DFT results

According to r2SCAN meta-GGA, SnBa₂S₄ (space group P2₁/c, #14) has a bulk modulus of 35 GPa.
According to r2SCAN meta-GGA, Ga₅ZnTi₄ (space group P4/m, #83) has a bulk modulus of 119 GPa.
According to r2SCAN meta-GGA, Ga₃ZnPu₂ (space group P6₃/mmc, #194) has a bulk modulus of 80 GPa.
At the r2SCAN+rVV10 level, Zr3AlC2 MAX phase (space group P63/mmc) shows a bulk modulus of 152 GPa.
According to r2SCAN+rVV10, GaSb2Te4 (space group R-3m) has a bulk modulus of 35 GPa.
According to r2SCAN meta-GGA, Th₄BS₃ (space group Cmmm, #65) has a bulk modulus of 113 GPa.
According to r2SCAN meta-GGA, Pt₂YGe (space group Pnma, #62) has a bulk modulus of 147 GPa.
According to r2SCAN meta-GGA, Hf₂S (space group Pnnm, #58) has a bulk modulus of 144 GPa.